DFT results

Task: estimate the PET-OMat-S+D3(BJ) (machine-learned potential) result for a neutral Li interstitial in K2BrCl (P4/mmm) (32-atom cell, from the pure elements).
Answer: E_f 0.45 eV

As measured, MoO3 (Pnma) has an ionisation energy of 9.5 eV.
Task: estimate the vdW-DF-C09 result for a 2D sheet of MoO₃-II (P2₁/m) (N = 2 layers).
Answer: E_vac − E_VBM 8.20 eV

Task: estimate the PBE result for the (11-20) surface plane of trigonal SnGe₅ (P3m1) (H-terminated 8.4 Å slab).
Answer: distance between the slab's top and bottom atomic planes, not counting H 6.524 Å and d_min (non-H atoms only) 2.470 Å

Task: estimate the PBE+D3(BJ) result for a neutral Cu interstitial defect in monoclinic Mo₂WS₃Se₃ (Cm) (27 atoms/cell).
Answer: maximum change in position of a host atom 0.107 Å

Task: estimate the LDA result for the (100) surface of HfO2 (P42/nmc) (10.8 Å film) (remark: doubtful: the cells may differ in a second way, such as a distortion that only some of them made, so their differences needn't come from the stated change).
Answer: E_vac − E_VBM 5.98 eV

Q: What does PBE give for the (010) surface plane of monoclinic V₂CaO₆ (C2/m) (7.3 Å thin film)?
A: The surface energy is 0.40 J m⁻².

When FeAsS (P21/c) is measured, the band gap is 0.78 eV.
Q: What does HSE06 give for arsenopyrite FeAsS?
A: The calculated energy gap is 1.53 eV.

Q: What does PBEsol give for the (001) surface plane of monoclinic WMnO₄ (P2/c) (10.0 Å thin film)?
A: The mean nearest-neighbour distance is 1.861 Å, the extent of the slab's atomic coordinates along the surface normal is 9.469 Å and the shortest interatomic contact is 1.779 Å.

In the lab, NiAl3 (Pnma) shows a density of 3.957 g/cm³ (X-ray).
Task: estimate the PBE result for cubic NiAl₃ (Pm-3m).
Answer: length of lattice vector a 3.846 Å, crystal density 4.075 g/cm3, mean nearest-neighbour distance 2.720 Å and shortest interatomic contact 2.720 Å

Task: estimate the PBEsol result for S substituting for N in HfWCN (P3m1) (25% S).
Answer: DOS near EF (about ±0.4 eV) 0.348 states/eV per atom

Q: What does PBE give for orthorhombic Ta₆CN₅ (Amm2)?
A: The atomic volume is 11.6 Å3/atom.

Q: What does LDA give for a substitutional Si impurity at the Al site (site 1 of 2) in monoclinic Al₂ScYN₄ (P2/m) (substituted fraction x = 1/8)?
A: The length of lattice vector a is 5.300 Å, the cell parameter along the b axis is 3.074 Å, the length of lattice vector c is 5.319 Å, the average distance from the dopant site to its 6 nearest neighbors is 2.047 Å and the ΔV_atom/V_atom is -1.065 %.